| compound | space group | case | experiment | functional | remark | CBM effective mass [m0] |
|---|---|---|---|---|---|---|
| InSc5N6 | Cmmm | +2% biaxial (100) strain at constant perpendicular cell length | - | r²SCAN | - | 0.32 |
| W2Li2O7 | P-1 | +2% biaxial (001) strain at constant perpendicular cell length | - | r²SCAN | - | 3.62 |
| Nb2TaAsO10 | Pm | under uniaxial strain of -1% in the [010] direction | - | SCAN | - | 0.74 |
| ZrSi2O6 | C222 | at the lattice parameters of GeSi2O6 | - | PBE | - | 0.77 |
| Na6O2BrI | P4/mmm | - | - | PBEsol | - | 0.28 |
| Ge3Si5 | Amm2 | - | - | PBE | - | 0.34 |
| InSc2N3 | Immm | under uniaxial strain of -2% in the [010] direction | - | LDA | - | 0.41 |
| RbSO2F | P21/m | +2% biaxial (001) strain at constant perpendicular cell length | - | LDA | doubtful | 1.89 |
| Sn2ZrHfPb4O12 | Amm2 | -1% (100) biaxial strain | - | PBEsol | - | 0.33 |
| MgZnO2 | P3m1 | +3% biaxial strain in the (0001) plane | - | PBE | - | 0.25 |
| LaNbO4 | Cmmm | - | - | RPBE | - | 0.82 |
| GaAgCs2Cl6 | P-3m1 | under uniaxial strain of +0.8% in the [0001] direction | - | PBE | - | 0.73 |
| CuSbBr4 | - | two-dimensional (2D) nanosheet | - | LDA | - | 0.33 |
| BaTiO3 | Pm-3m | on the lattice of SrTiO3 | unstrained BaTiO3 (phase not stated): electron mass = 10 m_e (smallest effective mass, slightly oxygen-deficient) | PBE | - | 0.57 |
| CdZnTe2 | P3m1 | +1.5% biaxial strain in the (0001) plane, other dimensions held | - | PBEsol+D3 | - | 0.09 |
| Al4GaSb5 | Imm2 | - | - | PBEsol | - | 0.17 |
| AlGaInN3 | Cmc21 | - | - | PBE | - | 0.18 |
| Ta2YScO8 | C2 | - | - | PBEsol | doubtful | 1.37 |
| GaAl2InSe6 | - | two-dimensional (2D) nanosheet, under an in-plane biaxial strain of +1.2% | - | PBE | - | 0.41 |
| NbBi2LiO6 | Pm | +2% (010) biaxial strain | - | PBEsol | doubtful | 0.83 |
| YLiTi2O6 | Pmn21 | - | - | PW91 | doubtful | 2.10 |
| AlGaBP3 | C2221 | under +3% shear between [010] and [001] | - | PBEsol | - | 0.34 |
| anatase TiO2 | I41/amd | +1% (110) biaxial strain | unstrained TiO2 (anatase, I41/amd): electron mass = 1 m_e (approximate) | RPBE | - | 0.63 |
| AlGaLa2O6 | P4/mcc | - | - | PBEsol | - | 0.60 |
| Al2ScYO6 | P-3m1 | -0.5% (10-10) biaxial strain | - | PBE | - | 0.42 |
| CdZn4MgS6 | C2 | - | - | PBEsol | - | 0.18 |
| CdZn3SSe3 | R3m | - | - | revTPSS | - | 0.11 |
| InAlO3 | R32 | - | - | PBE | - | 0.25 |
| K2NiF4-type SnSr2O4 | I4/mmm | +2% (100) biaxial strain | - | PBE+D3 | - | 0.35 |
| W4Se7Te | P3m1 | +1.5% (0001) biaxial strain | - | PBE+D3(BJ) | doubtful | 0.48 |
| MoSSe | Cm | +1% (100) biaxial strain | - | GFN1-xTB (tight binding) | doubtful: it relaxed to a cell whose proportions differ from the given one's by over 8% | 0.85 |
| ZnSnO2 | P4mm | - | - | vdW-DF2 | - | 0.40 |